Computed values

Formula; Symmetry; System; Functional; Volume [Å³ per atom]
Zr₆Co₂Cu; I4/mcm; no spin; r²SCAN; 18